compound, symmetry, method, net magnetic moment [μB/atom]
ScGa₇Al₈As₈P₈, #1, r²SCANh, 0.0